Calculated properties

reaction Ru(cymene)(chd)* → Ru(cymene)* + chd* on Ru(10-15) precovered with 5.9 NH per nm², 1.69 nm² cell, chd: 1,3-cyclohexadiene, cymene: p-cymene | RPBE//rev-vdW-DF2 (remark: the layer rearranges into a higher form than its reference, and a lower one may exist; an adsorbate's ring lies on the surface, and has nearly left its metal; an adsorbed state may be short-lived; the search may have missed a lower arrangement of the layer; the reactant is unbound in this method, so this means little; the top lies below the separated reactants or products) | activation barrier relative to the adsorbed reactant -0.22 eV
reaction IrCp(CO)* → Ir(CO)* + (Cp)* on Ir(100) | optB88-vdW//rev-vdW-DF2 (remark: the same calculation in rev-vdW-DF2 missed its lab check; an adsorbate's ring lies on the surface, and has nearly left its metal) | activation barrier relative to the adsorbed reactant 0.90 eV
reaction TaCp2N* → TaCp2* + N* on N-terminated ε-TaN(10-11) | rev-vdW-DF2 (remark: this method missed its lab check; an adsorbate's ring lies on the surface, and has nearly left its metal; the saddle has no imaginary mode on a rigid slab; the barrier may be far too high, as the path may not begin at the reactant's lowest pose) | activation barrier relative to the adsorbed reactant 1.48 eV
reaction Zr(CH3O)(MeCp)2* → Zr(MeCp)2* + CH3O* on Al-terminated D023-ZrAl3(110) | rev-vdW-DF2 (remark: this method missed its lab check; the barrier may be far too high, as the path may not begin at the reactant's lowest pose) | activation barrier relative to the adsorbed reactant 1.25 eV
the reaction CH3OH* → CH3O* + H* on Mo(110) precovered with 2.9 (CH3)3CN per nm², 1.75 nm² cell | optB88-vdW//rev-vdW-DF2 (remark: the same calculation in rev-vdW-DF2 missed its lab check on clean surfaces' barriers) | activation barrier relative to the adsorbed reactant 0.24 eV | reverse activation energy relative to the separately adsorbed products 1.89 eV
AlHF* dissociation to AlF* + H* on the RuAl(110) surface exposing both Al and Ru | r²SCAN+rVV10//rev-vdW-DF2 (remark: the same calculation in rev-vdW-DF2 missed its lab check; the slab's lower magnetic state isn't used; the top lies below the separated reactants or products) | activation barrier relative to the adsorbed reactant 0.04 eV
the reaction CH3CHCHNCH3* → CH3CCHNCH3* + H* on Al/Cu-terminated θ-CuAl2(101) | optB88-vdW//rev-vdW-DF2 (remark: the same calculation in rev-vdW-DF2 missed its lab check) | activation barrier relative to the adsorbed reactant 1.01 eV
the reaction SiCl3OH* → SiCl3* + OH* on Mo/Si-terminated tetragonal MoSi2(110) | optB88-vdW//rev-vdW-DF2 (remark: the same calculation in rev-vdW-DF2 missed its lab check) | activation barrier relative to the adsorbed reactant 0.92 eV | transition-state energy relative to the gas-phase reactant -0.84 eV